First-principles data

Crystal & Space group & Case & Theory & Result \\
\hline
MgPd6Te & P4/mmm & - & r²SCAN & interband ε2 (0.5 eV) 75; interband ε2 (0.75 eV) 55; interband ε2 (1 eV) 36; interband ε2 (1.25 eV) 38; interband ε2 (1.5 eV) 34; interband ε2 (2 eV) 27 \\
Li2Al2Si4O11(OH)2·H2O & P1 & - & r²SCAN & mean Bader charge (Li) 0.90 e; mean Bader charge (Al) 2.58 e; mean Bader charge (H) 0.62 e; mean Bader charge (Si) 3.34 e; mean Bader charge (O) -1.63 e \\
Sn3Y5 & I4/mcm & 119Sn Mössbauer parameters & r²SCAN & mean isomer shift against CaSnO3 or SnO2 1.75 mm/s \\
Sr3Bi4 & Cmcm & - & r2SCAN+rVV10 & interband ε2 (3 eV) 12; interband ε2 (5 eV) 6.2 \\